Task: estimate the DFT-r2SCAN result for Ni<sub>2</sub>Pt<sub>2</sub>Mn (C2/m, #12) (remark: not the ground state).
Answer: ⟨d<sub>NN</sub>⟩ (Mn site, 12-fold coordination) 2.666 Å

Task: estimate the DFT-PBEsol result for NiMn<sub>3</sub>Fe<sub>2</sub> (C2/m, #12) (remark: not the ground state; doubtful).
Answer: ⟨d<sub>NN</sub>⟩ (Mn site, 12-fold coordination) 2.443 Å